Computed values

RuAl/Hf0.5Zr0.5O2/RuAl capacitor (polar Pca2_1 (001) film, (110) electrodes, short-circuited), 8 cation planes thick, ordered alloy, CsCl-type RuAl strained to fit the film, abrupt single-domain model, polarization counted from cubic fluorite, with 1/2 O removed and 1/2 N added for each outermost cation at its top interface, polarized toward the top interface
functional: PBEsol on r²SCAN+rVV10 geometries
remark: not checked against measurements; includes any change in the interface's reconstruction
energy change from the stoichiometric interface (relative to O2 and N2 at 0 K, uncorrected): 2.25 eV per O replaced

a shorted capacitor of polar (Pca21) Hf0.5Zr0.5O2 (111) between Rh(111) electrodes, 6 cation planes thick, ordered alloy, fcc Rh strained to fit the film, abrupt single-domain model, polarization counted from cubic fluorite, with 1/2 O removed and 1/2 N added for each outermost cation at its top interface, polarized away from the top interface
functional: r²SCAN+rVV10
remark: not checked against measurements; includes any change in the interface's reconstruction
energy change from the stoichiometric interface (relative to O2 and N2 at 0 K, uncorrected): 2.49 eV per O replaced

shorted metal-ferroelectric-metal structure of Pca2_1 Hf0.5Zr0.5O2(001) with O-terminated RuO2(100) as top and bottom electrodes, 8 cation planes thick, ordered alloy, rutile RuO2 strained to fit the film, abrupt single-domain model, polarization counted from cubic fluorite, with 1/2 O removed and 1/2 F added for each outermost cation at its top interface, polarized toward the top interface
functional: r²SCAN+rVV10
remark: not checked against measurements; an electrode reconstructed; an energy is sensitive to spin; the reference film became distorted at an interface; includes any change in the interface's reconstruction
energy change from the stoichiometric interface (relative to O2 and F2 at 0 K, uncorrected): -1.37 eV per O replaced